## BN (space group F-43m), S on N's site next to Si on B's site, charge 0, Cs symmetry
RPBE at r2SCAN's lattice results
remark: may depend on the cell's size and k-points
minimum Si-N bond distance at the defect site: 1.655 angstrom

## ruthenium (0001) bearing a complete H adlayer in the fcc positions, Si atom (in a molecule with no bond to the surface; bonded to N and 3 C) of intact adsorbed SiMe3(NEt2), at a coverage of 0.99/nm²
r2SCAN+rVV10 results
remark: at best metastable, as a reacted form is lower
Si–N bond length: 1.74 angstrom
Si–C bond length: 1.87 angstrom
z − z(top heavy atom of the adsorbate-free surface): 4.9 angstrom